Calculated properties

rhombohedral Mg3Zr2 (space group R-3m), +1% equibiaxial strain in (0001) | hybrid DFT (HSE06) | lowest optical phonon at the zone centre (negative if imaginary) 64.63 cm⁻¹
triclinic BeAg2GeTe3Se (space group P1), -1.5% equibiaxial strain in (001) | DD-RSH-CAM | calculated smallest direct gap 1.428 eV
tetragonal LaRuSi (space group P4/nmm) | r2SCAN+SOC | density of states within about 0.4 eV of the Fermi level 0.653 states/eV per atom
SrPdF6 (space group Fm-3m) | DFT (r2SCAN) (remark: doubtful) | mean electron effective mass 1.76 m_e
tetragonal K2CdCl2Br2 (space group I4/mmm) | PBE0 | bulk modulus 20 GPa
tetragonal CsRbAg2S2 (space group P4mm) | PET-MAD-S 1.6 (machine-learned potential) | elastic constant C44 11.31 GPa | Poisson's ratio (Hill average) 0.281 | longitudinal speed of sound in a polycrystal 2.821 km/s | transverse speed of sound in a polycrystal 1.557 km/s | elastic Debye temperature 172.4 K
orthorhombic ZrNbN2 (space group Pmmn) | DFT (r2SCAN) | formation energy -1.6 eV/atom
monoclinic N2Te3O2 (space group C2/c) | DFT-PBEsol (remark: doubtful: it includes the strain energy of another functional's geometry) | formation energy 0.3 eV/atom